First-principles data

low-density a-InGaZnO4 (ρ = 5.53 g/cm³), In atom (neighbours O at 2.05, 2.09, 2.13, 2.16 and 2.26 Å; nearest metal Ga at 3.25 Å; 4.47 Å from the defect) at an O vacancy (charge +1; the missing O was bonded to 2 In and 1 Ga; nearest metals Ga at 1.9 Å, In at 1.9 Å, In at 2.5 Å, Zn at 3.2 Å and In at 3.5 Å) / r²SCAN (remark: a learned potential made the glass; this form is never the stable one in HSE06) / net s spin on the atom (in its PAW sphere) 0.003 electrons / net p spin on the atom (in its PAW sphere) 0.002 electrons / net d spin on the atom (in its PAW sphere) 0.001 electrons